| Formula | System | Theory | Result |
|---|---|---|---|
| [Cu(C₅H₇NO₄)(H₂O)₃] in water | square pyramidal, doublet, ligand bound by 1 amine N and 1 carboxyl O; ligand, in any protonation state: L-glutamate | ωB97M-V/SMD//B3LYP-D4 with no outer waters | WBI of the Cu–O bond to the ligand's carboxyl group 0.25; Wiberg bond index between Cu and the amine N of the ligand 0.26; smallest Cu–O(water) Wiberg bond index (WBI) 0.08; Cu–H₂O Wiberg bond order (highest value) 0.17 |
| [Cu(C₂O₄)₂(H₂O)]2- in aqueous media | square pyramidal, doublet, ligand bound by 4 carboxyl O; ligand, in any protonation state: oxalate | ωB97M-V/SMD//B3LYP-D4 with no outer waters | WBI of the Cu–O bond to the ligand's carboxyl group 0.21; WBI(Cu–OH₂) 0.05 |
| aqueous [Cu(C2O4)(OH)]²⁻ | linear, singlet, ligand bound by 1 carboxyl O; ligand, in any protonation state: oxalate | ωB97M-V/SMD//B3LYP-D4 with no outer waters | WBI of the Cu–O bond to the ligand's carboxyl group 0.24; Cu–OH Wiberg bond index 0.30 |
| aqueous [Cu(C3H5O3)(H2O)4]⁺ | octahedral, doublet, ligand bound by 1 alcohol OH and 1 carboxyl O, protonated at coordinated alcohol O; ligand, in any protonation state: L-lactate | ωB97M-V/SMD//B3LYP-D4 with no outer waters | WBI of the Cu–O bond to the ligand's carboxyl group 0.26; Wiberg bond order from Cu to the ligand's alcohol OH 0.16; smallest Cu–O(water) Wiberg bond index (WBI) 0.07; Cu–H₂O Wiberg bond order (highest value) 0.17 |